Simulation summary

hybrid DFT (HSE06) predicts that cubic PtTa3 [Pm-3n] (remark: doubtful: it includes the strain energy of another functional's geometry) has a formation energy of -0.51 eV/atom.

DFT (r2SCAN) gives monoclinic Al5As2GaP4 [Cm] a formation energy of -0.67 eV/atom.

hybrid DFT (HSE06) gives WCo2Al [P4/mmm] (remark: doubtful: it includes the strain energy of another functional's geometry) a formation energy of 0.00 eV/atom.

DFT-PBEsol predicts that tetragonal AgGaO4Zn2 [I-42m] has a formation energy of -1.29 eV/atom.

PET-OMat-S (machine-learned potential) gives Ba3Sr3Mg3ZnHg2N3 [Pmmm] a formation energy of -0.39 eV/atom.

SCAN+rVV10 predicts that triclinic ordered Ta0.75Nb0.25P2 [P1] (remark: doubtful: it includes the strain energy of another functional's geometry) has a formation energy of -0.73 eV/atom.

hybrid DFT (HSE06) gives orthorhombic GeSc3Te2 [Fddd] (remark: doubtful: it includes the strain energy of another functional's geometry) a formation energy of -1.27 eV/atom.

DFT (r2SCAN) gives monoclinic Mo2Ta5 [C2/m] a formation energy of -0.14 eV/atom.

PET-OMat-S (machine-learned potential) gives Mg4Ag5Bi [P4/mmm] a formation energy of -0.17 eV/atom.

PET-MAD-S 1.6 (machine-learned potential) predicts that orthorhombic AlCa6Mg5 [Immm] has a formation energy of -0.10 eV/atom.

DFT (LDA) predicts that orthorhombic Ba2Cu3O5 [Cmmm] (remark: doubtful: it includes the strain energy of another functional's geometry) has a formation energy of -1.74 eV/atom.

DFT (LDA) predicts that Mg3Cd4ZnO8 [Pmm2] (remark: doubtful: it includes the strain energy of another functional's geometry) has a formation energy of -1.94 eV/atom.

PET-OMAD-S (machine-learned potential) predicts that monoclinic Nb5Ta2V5 [P2/m] has a formation energy of 0.07 eV/atom.

DFT (LDA) gives tetragonal CaHf4Zn5 [P4/mmm] (remark: doubtful: it includes the strain energy of another functional's geometry) a formation energy of -0.14 eV/atom.

PET-OMat-S (machine-learned potential) predicts that V6RhNi [Pm-3] has a formation energy of -0.23 eV/atom.

hybrid DFT (HSE06) gives monoclinic As3CuSn2 [Cc] (remark: doubtful: it includes the strain energy of another functional's geometry) a formation energy of -0.11 eV/atom.

DFT (LDA) gives tetragonal AlO6Ta2 [P4_2/mnm] (remark: doubtful: it includes the strain energy of another functional's geometry) a formation energy of -3.21 eV/atom.

PET-OMat-S (machine-learned potential) predicts that Ag14MnAu [P-1] has a formation energy of 0.01 eV/atom.

hybrid DFT (HSE06) predicts that monoclinic Li3Lu3S5Se [Cm] has a formation energy of -2.00 eV/atom.

PET-OMAD-S (machine-learned potential) predicts that tetragonal Al5AuGaLa [P4mm] has a formation energy of -0.37 eV/atom.

r²SCAN+D3(BJ)-ATM gives a sheet of Sn5S8Se2 [C2/m] (1 layer) a formation energy of -0.50 eV/atom.

DFT-PBEsol gives trigonal InSr2Zn6 [P-3m1] a formation energy of -0.21 eV/atom.

r²SCAN-L predicts that cubic CrMo2W [F-43m] (remark: doubtful: it includes the strain energy of another functional's geometry) has a formation energy of 0.06 eV/atom.

PET-MAD-S 1.6 (machine-learned potential) predicts that triclinic ordered PdSi2.5Ge0.5P2 [P1] has a formation energy of -0.25 eV/atom.

r²SCAN+rVV10 predicts that orthorhombic BaGeNi [Cmce] has a formation energy of -0.54 eV/atom.

DFT (r2SCAN) gives monoclinic Ga3Hf4SiTa4 [P2] a formation energy of -0.48 eV/atom.

PET-MAD-S 1.6 (machine-learned potential) predicts that orthorhombic Te2W (remark: doubtful: it includes the strain energy of another functional's geometry) has a formation energy of -0.12 eV/atom. Experimentally, it has a formation enthalpy of -38 kJ/mol (single crystal, 298.15 K, fluorine combustion calorimetry).

r²SCAN+rVV10 predicts that W2RuNi2Si4 [P3m1] has a formation energy of -0.07 eV/atom.

SOGGA predicts that rhombohedral AlPdY4Zn2 [R-3m] (remark: doubtful: it includes the strain energy of another functional's geometry) has a formation energy of -0.48 eV/atom.

DFT (r2SCAN) gives monoclinic ordered In0.6Al0.1Ga0.3P0.4As0.6 [Pm] a formation energy of -0.40 eV/atom.

MS-B86bl gives monoclinic In5S7 [C2/m] (remark: doubtful: it includes the strain energy of another functional's geometry) a formation energy of -0.40 eV/atom.

AM05 gives orthorhombic Cr3Mn4Ru [Pmmm] (remark: doubtful: it includes the strain energy of another functional's geometry) a formation energy of 0.09 eV/atom.